Simulation summary

[r²SCAN] AlBaGeF (P4/nmm, #129): magnetic moment = 0.00 μB/atom
[Meep, on r2SCAN+U with the gap of HSE06] vanadium(III) sulphate (P21/c, #14): wire-grid extinction ratio at 193 nm = 6.4 dB, wire-grid transmittance at 193 nm = 65 %
[r²SCAN] Nb4Re2N (Fd-3m): spin polarisation of the current, negative for the minority spin = 0.00 %, lowest plasma frequency of any direction = 2.59 eV, highest plasma frequency of any direction = 2.59 eV, resistivity times mean free path = 16.2 10⁻¹⁶ Ω m², resistivity times mean free path, along the best axis = 16.2 10⁻¹⁶ Ω m², resistivity times mean free path, along the worst axis = 16.2 10⁻¹⁶ Ω m²
[r2SCAN+rVV10] beryllium diphosphide(211) surface (I41/amd, #141): work function = 4.88 eV
[r2SCAN0] benitoite-type BaSi4O9 (remark: without LO-TO splitting): highest zone-center phonon = 1213 cm-1
[Ziman's formula (on r2SCAN's electron-phonon coupling, with PBEsol's spin-orbit correction)] RuTa4 (R-3m, #166), spin-orbit: if heavy: rise of the phonon-limited resistivity with temperature at 300 K in r2SCAN, with any correction for spin-orbit coupling = 0.359 % per K
[r2SCAN, for the best-conducting or the mean polarisation] Al3Fe4Si (P4/mmm, #123) (remark: above a zero of ε1 at 1.64 eV that is too damped to count): energy of the lowest plasmon for the best-conducting or the mean polarisation = 20.24 eV
[strained cells' stresses (r2SCAN+rVV10)] CdAg2SiTe4 (I-4, #82), temperature: 600, bands: hse06, carriers: electrons, doping: 19: longitudinal modulus, as AMSET was given it = 66 GPa